Calculated properties

At the r2SCAN with hybrid band edges level, amorphous Sc0.7Zr0.3O1N0.43 on Ge (remark: a learned potential made the glass; this method failed its lab check) shows a conduction band offset (barrier for electrons) of 1.889 eV and a valence band offset (barrier for holes) of 1.379 eV.

At the r2SCAN+rVV10 with HSE06 band edges level, P63/mmc Mg(10-10) on Pmn21 AgCd2GaS4(010) (remark: this method failed a lab check: a barrier's change between two metals on one substrate) shows a barrier height Φ$_{Bn}$ of 0.43 eV and a barrier height Φ$_{Bp}$ of 1.80 eV.

At the r2SCAN with HSE06 band edges level, N-terminated diamond (110) covered by Ta$_{3}$Sn (remark: this method failed its lab check) shows a barrier height Φ$_{Bn}$ of 2.75 eV and a barrier height Φ$_{Bp}$ of 2.54 eV.

At the r2SCAN+rVV10 with HSE06 band edges level, Ag$_{2}$O$_{3}$ (010) [Fdd2] covered by PaN (100) [Fm$\bar{3}$m] (remark: this method failed a lab check: a barrier's change between two metals on one substrate) shows a barrier height Φ$_{Bn}$ of 0.36 eV and a barrier height Φ$_{Bp}$ of 1.34 eV.

According to r2SCAN+rVV10 with HSE06 band edges, the KMgF$_{3}$ (110)/Al (001) interface has a barrier height Φ$_{Bn}$ of 2.50 eV.

According to r2SCAN with HSE06 band edges, CuAl on SiGe(001) (remark: this method failed its lab check) has a barrier height Φ$_{Bn}$ of 0.68 eV and a barrier height Φ$_{Bp}$ of 0.35 eV.

At the r2SCAN with hybrid band edges level, amorphous Ta$_{2}$Zr$_{2}$O$_{9}$ in contact with InAlAs$_{2}$ (remark: a learned potential made the glass; this method failed its lab check) shows a conduction band offset (barrier for electrons) of 1.15 eV and a valence band offset (barrier for holes) of 3.04 eV.

At the r2SCAN with HSE06 band edges level, Cu3Se2 on β-Ga2O3(001) (remark: this method failed its lab check) shows a barrier height Φ$_{Bn}$ of 1.10 eV and a barrier height Φ$_{Bp}$ of 3.09 eV.

According to HSE06, NiSi(101)/Si(111) interface with Ga substituted for Si (at a coverage of 1.95 × 10¹⁴ atoms cm⁻²) (remark: an idealized interface; the same calculation in r2SCAN failed its lab check) has an electron Schottky barrier height of 0.66 eV and a φ$_{B}$,p of 0.50 eV.

At the r2SCAN+rVV10 with HSE06 band edges level, CuBS$_{2}$ (103) [I$\bar{4}$2d] covered by Co (111) [Fm$\bar{3}$m] (remark: this method failed a lab check: a barrier's change between two metals on one substrate) shows a barrier height Φ$_{Bn}$ of 1.23 eV and a barrier height Φ$_{Bp}$ of 1.50 eV.

According to r2SCAN+rVV10 with HSE06 band edges, HfZrO$_{4}$ (001) [P$\bar{1}$] [baddeleyite (001)] covered by TmAu (110) [Pm$\bar{3}$m] (remark: this method failed a lab check: a barrier's change between two metals on one substrate; 4f levels left out) has a barrier height Φ$_{Bn}$ of 0.86 eV and a barrier height Φ$_{Bp}$ of 4.51 eV.

According to r2SCAN+rVV10 with HSE06 band edges, P6222 NbGe2(10-11) on P63mc AlN(11-20) (remark: this method failed a lab check: a barrier's change between two metals on one substrate) has a barrier height Φ$_{Bn}$ of 2.57 eV and a barrier height Φ$_{Bp}$ of 3.07 eV.